{"compound": "HfNa2O6Se", "space_group": "R-3, #148", "method": "PBEsol", "bulk modulus [GPa]": 154}
{"compound": "Pt2Mo-type Ni2V", "space_group": "Immm, #71", "system": "+2% uniaxial strain along [001]", "method": "MEAM (force field)", "remark": "doubtful: it relaxed to a cell whose proportions differ from the given one's by over 8%; without LO-TO splitting", "highest zone-center phonon [cm-1]": 380}
{"compound": "BaNbO6ScSr", "space_group": "Cm, #8", "method": "HSE06", "calculated band gap [eV]": 4.4}
{"compound": "AuBaSn", "space_group": "P6_3/mmc, #194", "method": "r2SCAN", "formation energy [eV/atom]": -0.8}
{"compound": "GaLiPtZr", "space_group": "F-43m, #216", "method": "r2SCAN", "formation energy [eV/atom]": -0.9}
{"compound": "N2Sn2Sr", "space_group": "R-3m, #166", "method": "HSE06+D3(BJ)", "calculated band gap [eV]": 1.6}
{"compound": "Ge2I6Sr", "space_group": "C2/m, #12", "method": "r2SCAN+rVV10", "volume [Å³/atom]": 39}
{"compound": "Cs2S4SnTh", "space_group": "P2/m, #10", "method": "r2SCAN", "mean distance from the Cs site to its 6 nearest neighbours [Å]": 3.530}
{"compound": "MgMo2Pt3", "space_group": "P4/mmm, #123", "method": "SevenNet-l3i5 (machine-learned potential)", "bulk modulus [GPa]": 195}
{"compound": "Ag2GaS4Sc", "space_group": "I-4, #82", "method": "PBEsol", "bulk modulus [GPa]": 69}
{"compound": "Au2MgZn", "space_group": "P4/mmm, #123", "method": "HSE06", "remark": "doubtful", "mean Fermi velocity [10⁵ m/s]": 15.22}
{"compound": "Be3S3SeZn", "space_group": "P3m1, #156", "method": "r2SCAN", "hole mass (harmonic mean over directions) [m_e]": 0.549}
{"compound": "GePb2C2Sn", "space_group": "P3m1", "method": "PBEsol", "formation energy [eV/atom]": 1.0}
{"compound": "Ca3F2N2Sr", "space_group": "R-3m, #166", "method": "PET-MAD-S 1.6 (machine-learned potential)", "shear modulus (Hill average) [GPa]": 46.36, "Young's modulus (Hill average) [GPa]": 113.4, "highest zone-centre vibration of the computed cell [cm⁻¹]": 511.3, "energy of mixing from Sr2NF and Ca2NF in the Fd-3m structure [meV/atom]": 24.06, "Poisson's ratio (Hill average)": 0.223, "longitudinal speed of sound in a polycrystal [km/s]": 6.127}
{"compound": "Hf3N6Ti2Zr", "space_group": "P4/mmm, #123", "method": "PET-OMat-S (machine-learned potential)", "bulk modulus [GPa]": 253}
{"compound": "BeCd2HgSe4", "space_group": "Pmm2, #25", "method": "r2SCAN", "formation energy [eV/atom]": -0.6}
{"compound": "MgNaO4V", "space_group": "Cmcm, #63", "method": "r2SCAN", "mean lattice thermal conductivity at 300 K [W/(m K)]": 3.129, "mean lattice thermal conductivity at 300 K with a single isotope of each element [W/(m K)]": 3.135}
{"compound": "Au2Cs3P2Rb", "space_group": "Pm, #6", "method": "PBEsol", "bulk modulus [GPa]": 20}
{"compound": "BaBrCaSb", "space_group": "R-3m, #166", "method": "PET-OMat-S (machine-learned potential)", "elastic constant C44 [GPa]": 17.38, "Poisson's ratio (Hill average)": 0.297, "longitudinal speed of sound in a polycrystal [km/s]": 3.286, "transverse speed of sound in a polycrystal [km/s]": 1.766, "elastic Debye temperature [K]": 172.4}
{"compound": "Ba4Hf3O12Pb", "space_group": "P4/mmm, #123", "method": "AM05", "electron effective mass [m_e]": 0.48}
{"compound": "GeSi3", "space_group": "C2/m, #12", "method": "PBEsol", "mean distance from the Ge site to its first shell of neighbours [Å]": 2.380}
{"compound": "dihafnium nitride", "space_group": "R-3m, #166", "method": "LDA", "density of states within about 0.2 eV of the Fermi level [states/eV per atom]": 0.664, "mean Fermi velocity [10⁵ m/s]": 4.132}
{"compound": "HfScCoNi", "space_group": "Amm2", "method": "PBEsol", "formation energy [eV/atom]": -0.4}
{"compound": "Au2CuIn2Pd", "space_group": "C2, #5", "method": "HSE06", "calculated band gap [eV]": 0.0}